Calculated properties

1. gas-phase dissociative electron attachment e⁻ + cyclohexanone → C6H9O (SMILES O=C1[CH]CCCC1) + H⁻: CCSD(T)//ωB97X-D3(BJ) (remark: not checked against measurements) thermochemical onset at 0 K 3.18 eV
2. zinc-blende GeSi (F-43m), Er on Si's site: G₀W₀@r²SCAN + r²SCAN relaxation energies (remark: not converged with the cell's size; a charge may not be stable; not checked against measurements; 4f levels left out) ε(0/+) − E_v 0.36 eV, acceptor ionization energy (-/0) 0.50 eV
3. gas-phase dissociative ionization e⁻ + SiF2(OEt) → SiF(OEt)⁺ + F + 2 e⁻: ωB97M-V//ωB97X-D3(BJ) (remark: not checked against measurements) thermochemical onset at 0 K 13.69 eV
4. 4H-SiC (P63mc) doped with 7.6×10²⁰ cm⁻³ N (1.56% of the C sublattice), dopants: neutral and periodic, site: quasi-cubic, neighbors: 4 Si, lattice: undoped r2SCAN, site symmetry: 3m, SOC: off: HSE06 on r²SCAN geometries (remark: not checked against measurements; another form is close in energy, and other methods may prefer it) free-electron count per dopant 1
5. the gas-phase dissociation HfFCl2 → HfFCl + Cl: r²SCAN-D4//ωB97X-D3(BJ) (remark: not checked against measurements) BDE at 0 K 5.43 eV
6. pyrite-type RhTe2: r2SCAN a 6.502 Å; vs lab value: a = 6.441 Å (pyrite, low form)
7. (110) SrTiO3/SrZrO3 perovskite SL, alternating slabs 1 and 1 cation planes thick, cell and ions relaxed without stress, sp. gr. P21, pseudocubic axes ordered a ≤ b: PBEsol on r²SCAN+rVV10 geometries (remark: not checked against measurements) a-axis Born effective charge averaged over the Ti atoms 6.13 e, ⟨Z*_bb⟩ of Ti 6.20 e, mean cc component of the Born effective charge tensor of Ti 5.09 e, a-axis Born effective charge averaged over the O atoms -2.93 e, ⟨Z*_bb⟩ of O -2.94 e, mean cc component of the Born effective charge tensor of O -2.68 e
8. ordinary-density a-SiO2 constructed with a bond-switching algorithm, reaction Si-O + NH3 → Si-NH2 + H-O of one molecule with one Si-O bond, unreacted molecule beside one Si–O bond (1.63 Å, chosen for a low saddle-point energy), Si under attack 4-fold coordinated by O, leaving O 2-fold by Si at 131° to the bond: r²SCAN+rVV10 (remark: the glass is a bond-switching model) Bader atomic charge Q of the attacked silicon centre 3.26 e, Bader effective charge of the departing O atom -1.63 e, partial charge (Bader) on the molecule's N -1.29 e, Bader charge of the transferred hydrogen 0.45 e
9. Si(111):CH3 (one CH3 bound to each first-layer Si), etch step (*Si)3Si(CH3) + H2O(g) + H2O(g) → (*Si)2Si(CH3)(OH) + *SiH + H2O(g) (H2O breaking the Si-Si back bond, with a second H2O as the proton's relay), computational cell spanning 1.15 nm² in the surface plane: HSE06-D3(BJ)//r²SCAN+rVV10 (remark: r2SCAN+rVV10 missed its lab check on barriers; a higher saddle may lie on the way; the saddle covers only a later part of the step; the saddle covers only part of the step) backward barrier from the surface-bound products 2.68 eV
10. the gas-phase dissociation Te(SiMe3)Cl → TeCl + SiMe3: r²SCAN-D4//ωB97X-D3(BJ) (remark: not checked against measurements) BDE at 0 K 2.71 eV
11. a-In-Zn-O (cation ratio In:Zn = 1:1), O atom (neighbours Zn at 1.87 Å (which has 4 O), Zn at 2.01 Å (5 O), In at 2.18 Å (6 O), In at 2.18 Å (6 O)), melt-quench model no. 3, without defects, 1 eV smearing, energy calibration from the experimental ZnO peak position: r²SCAN with half a core hole (remark: such values missed their lab check; a learned potential made the glass) E_onset (O K-edge, σ = 0.25 Mb) 531.95 eV, intensity-weighted mean energy of the O K-edge absorption (528–548 eV) 538.63 eV, energy of the 1st of 2 peaks in the oxygen K-edge X-ray absorption spectrum 534.2 eV, photon energy of O K-edge absorption peak 2 of 2 538.5 eV
12. 3-hexyne adsorbed on bare Cu(111), 0.67 intact molecules per nm²: r²SCAN+rVV10 shortest C-Cu bond length between adsorbate and surface 2.06 Å, maximum change in C–C bond length upon adsorption 0.166 Å
13. single gas-phase pair of neutral C and Nb atoms, lowest state found, a positive value means Nb is the positive end of the dipole: scalar-relativistic r²SCAN electric dipole moment at an internuclear distance of 0.4 Å 0.36 D, electric dipole moment at an internuclear distance of 0.45 Å 0.10 D, electric dipole moment at an internuclear distance of 0.5 Å -0.19 D, electric dipole moment at an internuclear distance of 0.6 Å -0.55 D, electric dipole moment at an internuclear distance of 0.7 Å -0.37 D, electric dipole moment at an internuclear distance of 0.8 Å 1.49 D
14. Al7BN8 (Cm, #8), sulfur substituting for nitrogen, ordered alloy structure, 2a position with a local environment of 1 B and 3 Al, site–neighbour distances averaging 1.83 Å: HSE06 (remark: this charge state isn't settled) r_min(S–B), charge state q = +1 2.01 Å, off-centre displacement of the S atom at charge +1 0.05 Å, r_min(S–B), charge state q = -1 1.98 Å, off-centre displacement of the S atom at charge -1 0.02 Å
15. N(CH3)2 loss from AlH(N(CH3)2)* to give AlH* + N(CH3)2* on RuAl(100) (Al-terminated): harmonic transition-state theory on optB88-vdW//rev-vdW-DF2 (remark: the same calculation in rev-vdW-DF2 missed its lab check on barriers) 200 °C forward rate constant, log10(k/s⁻¹) 3.5, 300 °C forward rate constant, log10(k/s⁻¹) 5.4, 400 °C forward rate constant, log10(k/s⁻¹) 6.7, base-10 logarithm of the per-site reverse rate constant in s⁻¹ at 300 °C and unit coverages 10.6
16. baddeleyite-type HfO2, oxygen divacancy, charge -3, spin 1/2, on the O site with 4 Hf at a mean 2.20 Å and the O site with 4 Hf at a mean 2.20 Å, about Ci symmetry, nucleus: O with 4 Hf at 2.12 to 2.28 Å, 2.28 Å from the atom with the most spin, mean of 2 alike: r²SCAN on HSE06 geometries (remark: in a test radical the isotropic part was over 25% off the all-electron value) isotropic part of the ¹⁷O hyperfine tensor -6.06 MHz, A_dip(¹⁷O) (A∥ = A_iso + 2A_dip) -2.08 MHz
17. Al(Me-amd)(C2H5)* → Al(C2H5)* + Me-amd* on Al/Sc-terminated Al3Sc(111), Me-amd: N,N'-dimethylacetamidinate: harmonic transition-state theory on optB88-vdW//rev-vdW-DF2 (remark: the same calculation in rev-vdW-DF2 missed its lab check on barriers; DFT didn't follow the whole path) 200 °C forward rate constant, log10(k/s⁻¹) 8.4, 300 °C forward rate constant, log10(k/s⁻¹) 9.0, 400 °C forward rate constant, log10(k/s⁻¹) 9.5, base-10 logarithm of the per-site reverse rate constant in s⁻¹ at 300 °C and unit coverages 10.0
18. electron-attachment-induced cleavage of vapor-phase BBrI into neutral BI and the atomic bromine anion: CCSD(T)//ωB97X-D3(BJ) (remark: not checked against measurements) thermochemical onset at 0 K -0.48 eV
19. Nb_3 cluster adsorbed on W(110), lowest-energy geometry found, no chemical reaction with the support: r²SCAN+rVV10 (remark: this method missed its lab check) E_b = [n E_adatom/slab − E_cluster/slab − (n − 1) E_slab]/n 0.34 eV, detachment energy of one atom to an isolated adatom 0.64 eV, ΔE per atom relative to bulk metal 0.09 eV, E_bind per atom, free-atom reference (positive = stable) 6.67 eV
20. amorphous Si3N4 with 4.3 NH2 and 4.3 NH per nm², H2 adsorbed on a full inhibitor layer of HCOOH (bound by HCOOH + NH2* → CHO2* + NH3; 4.3 per nm²), 1.16 nm² cell: transition-state theory on rev-vdW-DF2//r²SCAN+rVV10 (remark: r2SCAN+rVV10 missed its lab check on layers' densities and losses; one patch of a glass that a learned potential made; the slab has a lower form) activation energy for molecular desorption from the Arrhenius equation at 250 °C 0.01 eV, common logarithm of k_des in s⁻¹ for the molecularly adsorbed species leaving intact at 250 °C 13.0, common logarithm of k_des in s⁻¹ for the molecularly adsorbed species leaving intact at 350 °C 13.0, common logarithm of k_des in s⁻¹ for the molecularly adsorbed species leaving intact at 450 °C 13.0
21. gas-phase reaction VOCl3 + NH3 → VOCl2(NH2) + HCl: PBE0-D3(BJ) magnitude of the imaginary vibrational frequency at the first-order saddle point 861 1/cm, d_TS(N-H), breaking bond 1.306 Å, d_TS(V-Cl), breaking bond 3.111 Å, d_TS(Cl-H), forming bond 1.515 Å, d_TS(V-N), forming bond 1.930 Å
22. single gas-phase pair of neutral Al and I atoms, lowest state found, a positive value means I is the positive end of the dipole: scalar-relativistic r²SCAN electric dipole moment at an internuclear distance of 2 Å 1.73 D, electric dipole moment at an internuclear distance of 2.2 Å 0.64 D
23. adsorbed Mo(NH)F2 on β-phase Mo2N(001) with a mixed Mo–N termination: rev-vdW-DF2 shortest molybdenum-molybdenum bond from adsorbate to surface 2.71 Å, minimum adsorbate–surface F–Mo distance 2.07 Å, minimum adsorbate–surface N–Mo distance 2.02 Å, longest Mo-F bond length in the adsorbate 2.09 Å, Mo–N bond length in the adsorbate 1.86 Å, N–H bond length in the adsorbate 1.02 Å
24. Si substituting for Al at the Σ9 (221)[1-10] symmetric tilt grain boundary in CsCl-type NiAl, most stable site, solute coverage of 1 atom per 0.74 nm²: r2SCAN shortest Si–Ni interatomic distance involving the solute 2.26 Å, shortest Si–Al interatomic distance involving the solute 2.60 Å, Bader charge of solute Si -0.09 e, Voronoi atomic volume of segregated Si 12.2 Å3
25. amorphous InGaZnO4 (cooled at 3 K/ps), O atom (bonded to 2 In and 1 Ga at 1.80 to 2.16 Å), defect-free, quenched sample 7: LAK on r²SCAN geometries (remark: such values missed their lab check; a learned potential made the glass) ¹⁷O quadrupole coupling constant (C_Q) 4.76 MHz
26. amorphous In-Ga-Zn-O (In:Ga:Zn = 1:1:4), O atom (bonded to 2 In, 1 Ga and 1 Zn at 1.88 to 2.34 Å), non-defective cell, melt-quench realization 4: r²SCAN with semicore states (remark: such values missed their lab check; a learned potential made the glass) ¹⁷O quadrupole coupling constant (C_Q) 2.86 MHz
27. gas-phase protolysis Ir(EtCp)(cod) + N2H4 → Ir(NH2NH)(cod) + EtCpH, EtCpH: 1-ethylcyclopentadiene, cod: 1,5-cyclooctadiene: ωB97M-V//ωB97X-D3(BJ) κ_Eckart (highest TS, 100 °C) 1, κ_Eckart (highest TS, 200 °C) 1, κ_Eckart (highest TS, 300 °C) 1, κ_Eckart (highest TS, 400 °C) 1
28. CH3CHC* dissociation to CH2CHC* + H* at the (110) surface of molybdenum: rev-vdW-DF2 (remark: not checked against measurements) ΔE_rxn (species adsorbed separately) -0.57 eV
29. the intermediate in the aqueous cleavage of the Si-N bond of SiF3-NHSiH3 (a cluster model of silicon nitride) by F⁻, no further explicit waters, etchant at 1 mol/L, associative path; at this point: adduct: B3LYP-D4/C-PCM length of the Si–N bond to the leaving group 1.718 Å
30. N on O's site in amorphous In-Ga-Zn oxide (In:Ga:Zn = 10:1:1), at an O site originally bonded to In at 2.08 Å, Zn at 2.09 Å, In at 2.11 Å, In at 2.52 Å, Fermi level at the conduction band minimum, against ½N2 and ½O2: HISS (remark: a learned potential made the glass; not checked against measurements, and a related check on crystals missed; one site in one model; may include the glass's own relaxation) defect formation energy E^f[X^q] for q = +1 5.89 eV, defect formation energy E^f[X^q] for q = -1 4.11 eV
31. BF3/a-Al2O3 (7.2 F nm⁻²), 0.90 intact molecules per nm²: r²SCAN+rVV10 (remark: one small patch, and a learned potential made the glass; the surface is metastable, as it has a lower form; a bond of the surface opens) net charge of the adsorbed species by Bader partitioning -0.10 e, vacuum-level change caused by the adsorbate 0.65 eV
32. one W atom on freestanding single-layer graphene hosting a DV(555-777) defect: r²SCAN+rVV10 (remark: not checked against measurements; assumes that the spin changes freely) trans-sheet penetration energy barrier measured from the as-landed position 2.62 eV